compound	case	theory	remark	F 1s CLS relative to gas-phase ClF3 (F bonded to Cl, averaged over 2 atoms) [eV]
a-HfO2 with OH coverage of 6.7 nm⁻²	F atom (bonded to Cl; one of 2 alike) of intact adsorbed ClF3, coverage 0.84 per nm²	HSE06 ΔSCF on r2SCAN+rVV10 geometries	not checked against measurements; one small patch, and a learned potential made the glass; at best metastable, as a reacted form is lower; less sure, as electrons probably drifted into a level that the hole pulls down	-5.03